Task: estimate the rev-vdW-DF2 result for Ta(NMe2)5 adsorbed on bare Cu(100) (coverage 0.99 per nm², intact) (remark: the same calculation in r2SCAN+rVV10 missed its lab check).
Answer: adsorption energy (negative if bound) -1.04 eV

Q: What does RPBE//rev-vdW-DF2 give for SiH₃CH₃ adsorbed on the Si-terminated (111) face of CoSi₂ after preadsorption of 1.8 PF₃ species per nm² (lateral cell area: 1.12 nm²) (remark: the same calculation in rev-vdW-DF2 missed its lab check on clean surfaces)?
A: The adsorption energy (negative if bound) is 0.14 eV and the change in adsorption energy from the clean surface (positive if weaker) is 0.00 eV.

Q: What does r2SCAN+rVV10//rev-vdW-DF2 give for adsorbed (CH₃)₃CNH₂ on Mo(110) with preadsorbed (CH₃)₃CN at 2.9 per nm² (lateral cell area: 1.75 nm²) (remark: the same calculation in rev-vdW-DF2 missed its lab check on clean surfaces)?
A: The adsorption energy (negative if bound) is -0.55 eV.

Q: What does RPBE give for NH₂(ads) on clean Ru(101̄0) (coverage 1.09 × 10¹⁴ cm⁻², molecular state) (remark: the same calculation in r2SCAN+rVV10 missed its lab check)?
A: The adsorption energy (negative if bound) is -3.06 eV.

Q: What does r2SCAN+rVV10 give for CF2 adsorbed on bare Si(111), with adatoms and rest atoms (2×2) (coverage 0.65 per nm², intact) (remark: this method missed its lab check; the gap nearly closes, so it's sensitive to the cell and method; at best metastable, as a reacted form is lower in r2SCAN+rVV10)?
A: The adsorption energy (negative if bound) is -1.94 eV.

Q: What does RPBE//rev-vdW-DF2 give for Rh(C2H4)2(acac) adsorbed on Rh(211) precovered with 5.6 CH3 per nm² (1.78 nm² cell, acac: acetylacetonate) (remark: the same calculation in rev-vdW-DF2 missed its lab check on clean surfaces)?
A: The adsorption energy (negative if bound) is 2.84 eV.

Task: estimate the ωB97M-V//r2SCAN+rVV10 result for diethylzinc on bare InAs(110) (coverage 0.64 × 10¹⁴ cm⁻², molecular state) (remark: the same calculation in r2SCAN+rVV10 missed its lab check).
Answer: adsorption energy (negative if bound) -1.02 eV

Q: What does HSE06-D3//r2SCAN+rVV10 give for SiMe3(NMe2) adsorbed on fluorinated wurtzite ZnO(0001), with 5.6 bridging F per nm² (coverage 0.92 × 10¹⁴ cm⁻², molecular state) (remark: not checked against measurements; the slab has an unscreened polarization field; a bond of the surface opens)?
A: The adsorption energy (negative if bound) is -1.50 eV.